Calculated properties

Q: What does r2SCAN meta-GGA give for Lu3Mg2VS8 (R-3m, rhombohedral)?
A: The m*_DOS (electrons) is 2.4 m_0, the effective density of states for electrons at T = 300 K is 9.3e+19 cm^-3, the separation between the lowest conduction band and the next one of the same spin is 1.00 eV, the effective mass of holes is 5.3 m_0, the DOS effective mass m*_DOS (holes) is 5.7 m_0 and the hole effective density of states (Nv) at 300 K is 3.4e+20 cm^-3.

Q: What does r2SCAN+rVV10 give for La8InBi5 (I-4, tetragonal)?
A: The average QTAIM charge of La is 1.28 e, the average QTAIM charge of In is -1.84 e and the average QTAIM charge of Bi is -1.68 e.